Calculated properties

| formula | space group | expt. | theory | result |
|---|---|---|---|---|
| C12H13CdNO6S2 | P2_1 | - | r²SCAN+rVV10 | 2p orbital population per N atom (occupied states) 3.9; centroid of the occupied N 2p PDOS (E_VBM = 0) -4.73 eV; 1s orbital population per H atom (occupied states) 0.6; centroid of the occupied H 1s PDOS (E_VBM = 0) -5.24 eV; 4d orbital population per Cd atom (occupied states) 10; centroid of the occupied Cd 4d PDOS (E_VBM = 0) -6.75 eV |
| FeSc2TiO6 | P1 | - | r²SCAN+U | enthalpy of formation -3.25 eV atom⁻¹ |
| Nb2Cr4Ge3C3 | C2/c | - | r2SCAN | N_4d(EF) of Nb in states/(eV·Nb atom) 0.74; N_3d(EF) of Cr in states/(eV·Cr atom) 0.93; N_4s(EF) of Ge in states/(eV·Ge atom) 0.023; N_4p(EF) of Ge in states/(eV·Ge atom) 0.14; N_2p(EF) of C in states/(eV·C atom) 0.082 |
| Ag6ZnSn | Amm2 | - | r2SCAN | enthalpy of formation 0.03 eV atom⁻¹ |
| K3FeO3 | C2/m | - | r²SCAN+U | density-of-states mass of conduction electrons 0.88 mₑ; effective density of states in the conduction band at 300 K 2.1e+19 cm⁻³; energy of the next same-spin conduction band above the lowest conduction band 0.51 eV; hole effective mass mh* 11 mₑ; mdh* 8.8 mₑ; valence-band effective DOS at 300 K 6.5e+20 cm⁻³ |
| Tm4Os7Ge6 | Im-3m | - | r2SCAN | interband imaginary permittivity ε″ at 0.5 eV 34; interband imaginary permittivity ε″ at 0.75 eV 30; interband imaginary permittivity ε″ at 1 eV 23; interband imaginary permittivity ε″ at 1.25 eV 18; interband imaginary permittivity ε″ at 1.5 eV 24; interband imaginary permittivity ε″ at 2 eV 14 |
| MnSe | P4/nmm | MnSe (Fm-3m): density = 5.55 g/cm³ (288 K) | r²SCAN+rVV10 | shear modulus μ 15.2 GPa; Young's modulus E 37.6 GPa; Poisson's ratio (μ) 0.24; ρ 4.80 g/cm³; bulk modulus of elasticity 19.6 GPa; A^U 2.5 |
| Ni2Ga | P6_3/mmc | - | r2SCAN | ρ 9.05 g/cm³ |
| Ti4TaNi5Sn5 | R3m | - | r2SCAN | shear modulus μ 77.3 GPa; Young's modulus E 196 GPa; Poisson's ratio (μ) 0.27; ρ 8.08 g/cm³; bulk modulus of elasticity 142 GPa; A^U 0.02 |
| C18H26Cl2N2 | P-1 | - | r²SCAN+rVV10 | magnitude of CQ(Cl) 7.20 MHz; highest NQR transition frequency for Cl 3.75 MHz |
| Ca2Ni2Rh | Immm | - | r2SCAN | interband imaginary permittivity ε″ at 0.5 eV 54; interband imaginary permittivity ε″ at 0.75 eV 45; interband imaginary permittivity ε″ at 1 eV 20; interband imaginary permittivity ε″ at 1.25 eV 18; interband imaginary permittivity ε″ at 1.5 eV 16; interband imaginary permittivity ε″ at 2 eV 20 |
| α-SnSe | - | - | r²SCAN + SOC | valence-band spin splitting 0.00 meV; valence-band spin-splitting coefficient α 0.00 eV Å; conduction-band spin splitting 0.00 meV; conduction-band spin-splitting coefficient α 0.00 eV Å |
| TlCuSn2S4 | Cmcm | - | r2SCAN | Re(ε) at 633 nm 5.3; imaginary part of the dielectric constant at a wavelength of 633 nm 4.5 |
| FeAuBr3Cl | P1 | - | r²SCAN+U+rVV10 | electron band mass 22.00 mₑ |
| KAgZnS2 | Cmme | - | r²SCAN+rVV10 | Zn-site Vzz 1.78 ×10²¹ V/m²; Zn quadrupolar asymmetry parameter ηQ 0.51; magnitude of CQ(Zn) 5.24 MHz; highest NQR transition frequency for Zn 1.50 MHz; S-site Vzz 2.81 ×10²¹ V/m²; S quadrupolar asymmetry parameter ηQ 0.56 |
| Rb3As2Cl9 | P-3m1 | - | r²SCAN+rVV10 | electron effective mass in the ab plane 0.55 mₑ; electron effective mass me* along the c direction 0.51 mₑ |